First-principles data

a short-circuited RuO2(100)/ZrO2(001)/RuO2(100) capacitor with O-terminated electrodes and monoclinic P21/c ZrO2 (8 cation planes thick, clamped to the polar phase's lattice, twofold axis a along the polar phase's long axis, rutile RuO2 strained to fit the film, abrupt single-domain model) was studied in PBEsol with a finer k-mesh on r²SCAN+rVV10 geometries (remark: not checked against measurements; an electrode reconstructed; an energy is sensitive to spin; an electrode reconstructed in the reference capacitor; the film didn't stay polar in the reference capacitor), where its energy relative to the same capacitor with a film that started polar equals 13 meV per formula unit.